Within PBEsol on HSE06 geometries, Al on In's site with added H (charge +1; 0.6 Å into the amorphous In3GaZn2O8 from the interface; nearest its centre are O at 1.1 Å, Al at 1.3 Å and H at 1.3 Å) in a stack of all-amorphous HfO2-on-In3GaZn2O8 stack (remark: atoms' shifts narrowly missed their lab check; one small model of the interface) is found to have an initial-state Zn 2p binding-energy shift caused by the defect (one atom 3.5 Å from the defect's centre) of 0.19 eV, an initial-state Hf 4f binding-energy shift caused by the defect (one atom 3.6 Å from the defect's centre) of 0.13 eV, an initial-state O 1s binding-energy shift caused by the defect (one atom 3.7 Å from the defect's centre) of -0.05 eV, an initial-state Ga 2p binding-energy shift caused by the defect (one atom 3.8 Å from the defect's centre) of 0.16 eV and an initial-state Hf 4f binding-energy shift caused by the defect (one atom 4.0 Å from the defect's centre) of 0.11 eV.